Crystal & System & Method & Remark & Result \\
\hline
yttrium- and tungsten-doped TiO$_{2}$ anatase (2 Y and 1 W in place of titanium in 8 formula units) & stress-free P1 structure, lowest-energy arrangement identified, parent anatase axes, a ≤ b & DFT (LDA) & the same calculation in PBEsol on the r2SCAN+rVV10 structure missed its lab check; the anatase cell is partly reconstructed & optical permittivity along a 5.52; optical permittivity along b 5.84; optical permittivity along c 5.06 \\
a-InGaZnO$_{4}$ (low density, 4.75 g/cc) & In atom (bonded to 5 O; to 6 O without the defect; 2.55 Å from the defect) at interstitial H (charge -1; as a hydroxyl; nearest metals In at 2.5 Å, Zn at 2.6 Å, In at 2.8 Å, Zn at 2.8 Å and Zn at 2.8 Å) & LAK on r2SCAN geometries & such values missed their lab check, which had only other elements; a learned potential made the glass; metals trap two of the electrons, and in HSE06 such forms are almost never as stable as charge +1; includes a lasting rearrangement of the glass & quadrupole coupling C_Q of ¹¹⁵In -283 MHz \\
single Zr atom on freestanding monolayer 1H-WS$_{2}$ with a V_W defect & - & r2SCAN+rVV10 & not checked against measurements; the atom falls into the opening, which then holds it; leaving the opening costs more & barrier to pass through the sheet from where it lands 0.00 eV \\
hydroxylated α-cristobalite SiO$_{2}$(101) with 4.9 single silanols per nm² & reaction Mg-O-H* + Hf(NMe2)4 → Mg-O-Hf(NMe2)3* + HNMe2 (next cycle's ligand exchange; following O-H* + MgCp2 → O-Mg(C5H5)* + CpH and then O-Mg(C5H5)* + H2O → O-Mg(OH)* + CpH; the grafted Mg is bonded to two O and one OH of the surface), 1.63 nm² supercell & r2SCAN+rVV10 & not checked against measurements; the reference surface relaxed to a lower form & reaction energy (from the separated reactants to the separated products) -1.06 eV; reaction energy (from the separated reactants to the adsorbed products, before desorption) -2.32 eV; desorption energy of the gaseous product 1.26 eV \\
Ru(0001) with 4.0 Br/nm² on the terrace & etch step *RuBr + *Br → RuBr2(g) (the Ru is an adatom, and takes Br from the terrace), 1.01 nm² supercell & r2SCAN+rVV10 & - & Ru-Br distance at the transition state (a bond that the reaction forms) 2.69 Å; Ru-Br distance at the transition state (a bond that the reaction breaks, shorter of two) 2.64 Å; Ru-Br distance at the transition state (a bond that the reaction breaks, longer of two) 3.00 Å; lower bound on the transition state's imaginary frequency 49 cm-1 \\
gas-phase reaction B(NHtBu)3 → B(NHtBu)2 + NHtBu & - & a collision-limit estimate on ωB97M(2)//PBE0-D3(BJ) & not checked against measurements & log10 of an upper bound on the high-pressure rate constant in s⁻¹ (200 °C) -31.3; log10 of an upper bound on the high-pressure rate constant in s⁻¹ (300 °C) -22.1; log10 of an upper bound on the high-pressure rate constant in s⁻¹ (400 °C) -15.6 \\
Nb substituting for Hf in free-standing monolayer 1T-HfSe$_{2}$ & - & r2SCAN+rVV10 & such values missed their lab check & transition level above valence band (+1/0) 0.26 eV; transition level below conduction band (+1/0) 0.70 eV; transition level relative to the vacuum level (+1/0) -5.64 eV; transition level above valence band (0/-1) 0.73 eV; transition level below conduction band (0/-1) 0.23 eV; transition level relative to the vacuum level (0/-1) -5.17 eV \\
breaking of the Si-N bond in a cluster model of SiCN, Si(NH$_{2}$)$_{3}$-NHSi(CH$_{3}$)$_{3}$, on reaction with H$_{3}$PO$_{4}$ in the aqueous phase & associative attack at 1 molar etchant, with 3 more water molecules included explicitly & ωB97M-V/C-PCM//B3LYP-D4 & this method missed its lab check; probably overstates the barrier, as another protonated group would leave first; ωB97M-V's Si-N barriers are far below those from measured etch rates & Gibbs energy barrier at 25 °C (largest rise from the reactants or any minimum reached first) 41.6 kJ/mol; log10 of the Eyring rate per bond in s⁻¹ (25 °C, 1 mol/L of etchant) 5.5 \\